First-principles data

Calculations on BaHf$_3$S$_8$Sr (No. 8) with r²SCAN yield a computed band gap of 2.0 eV.
Calculations on Al$_2$B$_3$P$_4$Sb (No. 160) (with the lattice vectors of Al$_2$B$_3$P$_4$As) with r²SCAN yield a computed band gap of 0.5 eV.
Calculations on AlGaO$_6$Y$_2$ (No. 14) with HSE yield a computed band gap of 6.9 eV.
With vdW-DF-cx+U, we obtain for CaCd$_2$Ga$_2$N$_4$ (No. 8) (with the lattice vectors of CaMg$_2$Ga$_2$N$_4$) a computed band gap of 0.7 eV.